Computed values

1. MgGeSn2O6 [R3]: HSE06 calculated max. energy gap near EF 3.072 eV, calculated HOMO-LUMO gap 3.072 eV
2. TaSr2O4 [I4/mmm], (1 0 0)-oriented surface, 4.0 Å thick layer: PBEsol calculated band gap 0.00 eV
3. Ga5Cu [I4/mcm], neutral Cu(i), 24 atoms per supercell: r2SCAN near-Fermi-level density of states (DOS, window half-width ≈ 0.4 eV) 0.317 states/eV per atom
4. Al3RhCu [P3m1]: PET-OMat-S (machine-learned potential) average volume per atom 15.3 Å³/atom
5. AgPtRu2 [R3m]: PET-OMAD-S (machine-learned potential) lowest zone-center optical phonon frequency (negative if imaginary) 64.72 cm^-1
6. InNi4Zr [F-43m]: r2SCAN+rVV10 near-Fermi-level density of states (DOS, window half-width ≈ 0.4 eV) 0.791 states/eV per atom
7. Ir3Ru7 [P-6m2]: PET-MAD-S 1.6 (machine-learned potential) compression modulus 265 GPa
8. Nb3Ga2C [P4132]: PET-OMAD-S (machine-learned potential) lowest zone-center optical phonon frequency (negative if imaginary) 95.21 cm^-1
9. CdHg2STe2 [Imm2], (100) surface, 11.2 Å film: r2SCAN ionisation energy 5.27 eV
10. ordered Cd0.25Hg0.75Te [Pmn21]: PET-MAD-S 1.6 (machine-learned potential) compression modulus 39 GPa
11. BaReF6 [R-3m], Mn substituting for Re, 1 in 8: r2SCAN total spin moment per cell 24 Bohr magnetons, maximum spin magnetic moment on a single atom 2.583 Bohr magnetons
12. Ti9AlGa5 [Cm]: PBEsol net magnetization 0.15 μ_B/atom